First-principles data

At the r²SCAN+rVV10 level, tricarbonyl(trimethylenemethane)ruthenium adsorbed on a full inhibitor layer of butylphosphonic acid (bound by BuPO3H2 → PC4H10O3* + ½ H2; 5.6 per nm²), less one molecule per cell, on clean (100) surface of TiN (1.78 nm² supercell) shows a nearest molecule-to-inhibitor H-H distance of 2.13 Å, a height of the precursor Ru atom above the topmost heavy atom of the undisturbed layer of 2.1 Å and a total Bader charge of the adsorbed molecule of -0.01 e.

At the rev-vdW-DF2 level, In_Mo in Mo₃Si(110) (Si-terminated, site depth 4.1 Å) (remark: this method missed its lab check on pure metals) shows an energy change on replacing one molybdenum atom with indium drawn from gaseous InH₃ less 3/2 H₂, the removed atom going to solid molybdenum of 0.76 eV.

At the HSE06 (relaxed in HSE06) level, N on O's site in amorphous In-Zn oxide (In:Zn = 1:3) (at an O site originally bonded to Zn at 1.92 Å, Zn at 2.15 Å, In at 2.17 Å, In at 2.43 Å) (remark: a learned potential made the glass; not checked against measurements, and a related check on crystals missed; one site in one model; includes a lasting rearrangement of the glass) shows a reaction energy for filling the oxygen vacancy with ½N₂ (charge state 0 → -1, Fermi level at the CBM, negative if favorable) of 0.68 eV and a reaction energy for filling the oxygen vacancy with ½N₂ (charge state +2 → -1, Fermi level at the CBM, negative if favorable) of 0.77 eV.

According to r2SCAN meta-GGA, Cl replacing Al at the coincidence heterointerface of Al$_{3}$Sc(111) and the N-terminated (0001) face of WC-prototype TaN (1 solute per 0.87 nm², 1:4 surface unit cell match, twist angle 0°, TaN strain -1.6% and -1.6%) (remark: not checked against measurements; an idealized interface, with no sites tried inside the TaN) has an impurity segregation energy at the most favourable site with respect to a substitutional lattice site in bulk Al₃Sc (negative = exothermic) of -1.06 eV.

According to transition-state theory on ωB97M-V//r²SCAN+rVV10, the reaction Ru(chd)(CO)3 → Ru(chd)(CO)2* + CO (neutral ligand's displacement; chd = 1,3-cyclohexadiene) on alpha-cristobalite SiO₂ (101) surface, single silanol coverage 4.9 /nm² (1.63 nm² surface cell) (remark: not checked against measurements) has a log10 k_ads→TS (k in s⁻¹) at 100 °C of -5.1, a log10 k_ads→TS (k in s⁻¹) at 200 °C of -1.0, a log10 k_ads→TS (k in s⁻¹) at 300 °C of 1.6 and a log10 k_ads→TS (k in s⁻¹) at 400 °C of 3.4.

At the PBE0-D3(BJ)//ωB97X-D3(BJ) level, the gas-phase electron-impact dissociative ionization e + ZnF(OH) → Zn(OH)⁺ + F + 2e (remark: not checked against measurements) shows a 0 K thermochemical limit for the reaction of 13.81 eV.

According to transition-state theory on PBEsol with r²SCAN+rVV10's prefactor, a single Ru atom adsorbed on the W(110) surface at a biaxial tensile strain of 1.5% (remark: not checked against measurements) has a k_hop per path along the easiest direction (T = 25 °C) of 0.0038 s⁻¹, a k_hop per path along the easiest direction (T = 100 °C) of 3.3 s⁻¹, a k_hop per path along the easiest direction (T = 250 °C) of 7400 s⁻¹ and a k_hop per path along the easiest direction (T = 400 °C) of 540000 s⁻¹.

According to HSE06 on r²SCAN+rVV10 geometries, O-deficient Ge-doped monoclinic Hf₀.₅Zr₀.₅O₂ (P21/c), 3.12% of cations replaced by Ge and 3.12% of O sites vacant without charge compensation (cell and ions relaxed to zero stress, single Zr₁₆Hf₁₅GeO₆₂ SQS cell) (remark: not checked against measurements) has a computed Eg (counting any defect levels) of 2.8 eV.

At the PBE0-D3(BJ)//ωB97X-D3(BJ) level, the formation of the TeOF⁺/F⁻ ion pair in electron collisions with free TeOF₂ molecules (remark: not checked against measurements) shows a 0 K thermochemical limit for the reaction of 10.26 eV.

According to ωB97M-V//ωB97X-D3(BJ), the electron-induced loss of a singly charged hydrogen cation from gas-phase InH₃ leaving neutral InH₂ and 2 free electrons (remark: not checked against measurements) has a 0 K thermochemical limit for the reaction of 16.52 eV.

According to ωB97M-V//ωB97X-D3(BJ), the gas-phase dissociation MoCp(CO)(NO)⁺ → MoCp(CO)⁺ + NO (remark: not checked against measurements; far from the other functionals; the double hybrid and the other functionals disagree) has a dissociation energy D_0 of 2.43 eV.

According to PBEsol on HSE06 geometries, B on Si's site next to C on N's site in β-Si3N4 in P63/m (charge -1, spin 1/2, on the N site with 3 Si at a mean 1.73 Å, about Cs symmetry) has a total net spin on boron atoms of 0.00 electrons, a total net spin on carbon atoms of 0.68 electrons, a total net spin on nitrogen atoms of 0.25 electrons and a total net spin on silicon atoms of 0.07 electrons.

At the r²SCAN+rVV10 level, single Cu atom on freestanding 1T-SnS₂ monolayer with one S vacancy in the top S layer (remark: not checked against measurements) shows an Ea for penetration of the sheet from above, from the landing site of 1.18 eV and a permeation barrier through the sheet from the lower side, relative to the adsorption site where the atom lands of 1.89 eV.

At the transition-state theory on r²SCAN+rVV10 level, the reaction Ru(EtCp)2 → C14H17Ru* + H* (by C-H scission; Ru(EtCp)2 = bis(ethylcyclopentadienyl)ruthenium) at a full inhibitor layer of acetic acid (bound by AcOH → C2H3O2* + ½ H2; 7.6 per nm²), less one molecule per cell, on bare Ru(0001) surface (1.57 nm² supercell, gas pressure 10 Pa) (remark: not checked against measurements; assumes that the H is carried off; with estimated vibrations) shows a log10 of net reaction events per site per second at 150 °C, disregarding competing reactions of -3.9, a log10 of net reaction events per site per second at 250 °C, disregarding competing reactions of -3.5 and a log10 of net reaction events per site per second at 350 °C, disregarding competing reactions of -3.1.

According to r2SCAN meta-GGA, the Ru vacancy on CsCl-structured RuSi(210) with Si termination (without reconstruction, thermodynamically most stable termination) (remark: this method missed its lab check on pure metals' adatoms; this ideal face wouldn't be stable in equilibrium) has a diffusion barrier Em along [001] of 0.95 eV.

At the r²SCAN + Boltzmann transport with a constant mean free path level, Pt₅HgP in #123 (r2SCAN-relaxed structure) (remark: this method missed its lab check; a component's sign depends on the scattering that is assumed) shows a weak-field ordinary Hall coefficient at 295 K with the magnetic field along the a axis of 4.60 ×10⁻¹⁰ m³/C, an ordinary Hall resistivity per unit field ρH/B at 295 K for weak B along c (negative for electron-like conduction) of 2.42 ×10⁻¹⁰ m³/C and an ordinary RH at 295 K (low-field limit, directional average, negative if electron-like) of 3.87 ×10⁻¹⁰ m³/C.